Calculated properties

HSE06 gives a Si dangling bond (backed by three Si) near the interface of HfO2/nitrided SiO2 on Si(001) (1.1 Å into the Si from interface 1, the upper (001) face of Si against SiO2) (remark: one site in one model; this method failed its lab check) a transition level above valence band of Si (0/-1) of 0.72 eV, a transition level below conduction band of Si (0/-1) of 0.40 eV, a transition level above valence band of amorphous SiO2 (0/-1) of 4.48 eV, a transition level below conduction band of amorphous SiO2 (0/-1) of 2.99 eV, a transition level above valence band of amorphous HfO2 (0/-1) of 3.79 eV and a transition level below conduction band of amorphous HfO2 (0/-1) of 1.77 eV. HSE06 predicts that Si DB with N_2O backbonding near the Si2N2O/Si(001) interface (3.4 angstroms inside the Si2N2O (amorphous) from interface 2) (remark: one site in one model; one charge is only metastable; this method missed its lab check) has a transition level above valence band of Si (+1/0) of 1.79 eV, a transition level below conduction band of Si (+1/0) of -0.66 eV, a transition level above valence band of amorphous Si2N2O (+1/0) of 3.45 eV, a transition level below conduction band of amorphous Si2N2O (+1/0) of 1.56 eV, a transition level above valence band of Si (+1/-1) of 1.62 eV and a transition level below conduction band of Si (+1/-1) of -0.50 eV. r²SCAN gives interstitial H near the Al2O3/Si(001) interface (0.2 Å into the Si from interface 2, the lower (001) face of Si against Al2O3, bonded to 1 O at charge +1, bonded to 1 Si at charge -1) (remark: one site in one model; a metastable level in HSE06; the same calculation in HSE06 missed its lab check) a transition level above valence band of Si (+1/0) of 0.56 eV and a transition level above valence band of Si (0/-1) of 0.20 eV. HSE06 predicts that interstitial H near the interfaces of the Si(001)/SiO2/Hf0.5Zr0.5O2 stack (1.5 Å into the amorphous Hf0.5Zr0.5O2 from interface 3, the second interface of SiO2 with Hf0.5Zr0.5O2, bonded to 1 O at charge +1, bonded to 1 Hf at charge -1) (remark: one site in one model; one charge is only metastable; this method missed its lab check) has a transition level above valence band of Si (+1/0) of 2.26 eV, a transition level below conduction band of Si (+1/0) of -1.13 eV, a transition level above valence band of amorphous Hf0.5Zr0.5O2 (+1/0) of 5.53 eV, a transition level below conduction band of amorphous Hf0.5Zr0.5O2 (+1/0) of -0.22 eV, a transition level above valence band of amorphous SiO2 (+1/0) of 6.12 eV and a transition level below conduction band of amorphous SiO2 (+1/0) of 1.35 eV. HISS gives oxygen vacancy (V_O) in the vicinity of the Si4O5N2/Si(001) interface (a-Si4O5N2 side, 3.4 Å from interface 2, site with 2 Si nearest neighbors) (remark: one site in one model; a metastable level in HSE06; the same calculation in HSE06 missed its lab check) a transition level above valence band of Si (+2/+1) of 0.23 eV. TASK gives a Si dangling bond (backed by three Si, a model of the Pb1 centre) near the interface of interface between SiO2 and Si(001) in model 3 (depth in Si = 1.1 Å, relative to interface 1) (remark: one site in one model; the same calculation in HSE06 failed its lab check) a transition level above valence band of Si (0/-1) of 0.89 eV. HSE06 predicts that a Si dangling bond (backed by two Si and one O) near the interface of HfO2 on Si(001) (0.5 Å into the Si from interface 1, the upper (001) face of Si against HfO2) (remark: one site in one model; this method failed its lab check) has a transition level above valence band of Si (+1/0) of 0.29 eV and a transition level above valence band of Si (0/-1) of 1.03 eV. TASK gives interstitial H near the interfaces of the Si(001)/SiO2/ZrO2 stack (1.0 Å into the Si from interface 1, the upper (001) face of Si against SiO2, bonded to 2 Si at charge +1, bonded to 1 Zr at charge -1) (remark: one site in one model; a metastable level in HSE06; a lower state of another sort isn't counted; the same calculation in HSE06 missed its lab check) a transition level above valence band of Si (+1/0) of 0.95 eV.